Simulation summary

[r2SCAN+U and HSE06] F6FeLiMn (space group P321, #150): largest shear thickness coupling k2 = 0.8 %, largest clamped film e31f = 0.24 C/m², largest harvesting figure = 0.82 GPa
[DFT (r2SCAN)] As4GeSnZn2 (space group I-4, #82): largest shear thickness coupling k2 = 0.2 %, largest clamped film e31f = 0.14 C/m², largest harvesting figure = 0.1 GPa
[DFT (r2SCAN)] AgCuCdSiS4 (space group I-4): largest shear thickness coupling k2 = 3.8 %, largest clamped film e31f = 0.35 C/m², largest harvesting figure = 1.4 GPa
[r2SCAN+rVV10 and r2SCAN] SnI2O6F2 (space group P21): largest shear thickness coupling k2 = 0.8 %, largest clamped film e31f = 0.17 C/m², largest harvesting figure = 0.29 GPa
[DFT (r2SCAN)] AlS5Sr2Y (space group Cmc21, #36): largest shear thickness coupling k2 = 0.4 %, largest clamped film e31f = 0.20 C/m², largest harvesting figure = 0.39 GPa
[DFT (r2SCAN)] InGaN2 (space group I-42d): largest shear thickness coupling k2 = 2.4 %, largest clamped film e31f = 0.59 C/m², largest harvesting figure = 3.2 GPa
[DFT (r2SCAN)] O7Sm3Ta (space group C2221, #20): largest shear thickness coupling k2 = 0.2 %, largest clamped film e31f = 0.24 C/m², largest harvesting figure = 0.27 GPa
[r2SCAN+rVV10 and r2SCAN] Au2BaSe4Sn (space group C2221, #20): largest shear thickness coupling k2 = 0.2 %, largest clamped film e31f = 0.07 C/m², largest harvesting figure = 0.05 GPa
[DFT (r2SCAN)] beta-CCuNS (space group P63mc, #186): largest shear thickness coupling k2 = 0.2 %, largest clamped film e31f = 0.07 C/m², largest harvesting figure = 0.1 GPa
[DFT (r2SCAN)] CdMg2S5Zn2 (space group I-4m2, #119): largest shear thickness coupling k2 = 3.3 %, largest clamped film e31f = 0.29 C/m², largest harvesting figure = 1.2 GPa
[r2SCAN+rVV10 and r2SCAN] SSeZr (space group P3m1, #156): largest shear thickness coupling k2 = 0.4 %, largest clamped film e31f = 0.31 C/m², largest harvesting figure = 0.26 GPa
[DFT (r2SCAN)] BaGaNdO4 (space group P212121, #19): largest shear thickness coupling k2 = 0.0 %, largest clamped film e31f = 0.11 C/m², largest harvesting figure = 0.08 GPa
[DFT (r2SCAN)] BeCu2Se4Sn (space group I-4, #82): largest shear thickness coupling k2 = 0.2 %, largest clamped film e31f = 0.10 C/m², largest harvesting figure = 0.1 GPa
[DFT (r2SCAN)] O6PtSrTe (space group P312, #149): largest shear thickness coupling k2 = 1.4 %, largest clamped film e31f = 0.38 C/m², largest harvesting figure = 1.7 GPa
[DFT (r2SCAN)] CsH4N2O2P (space group P43212, #96): largest shear thickness coupling k2 = 0.0 %, largest clamped film e31f = 0.03 C/m², largest harvesting figure = 0.02 GPa
[DFT (r2SCAN)] SrTiSi3O9 (space group P-6c2): largest shear thickness coupling k2 = 0.1 %, largest clamped film e31f = 0.10 C/m², largest harvesting figure = 0.11 GPa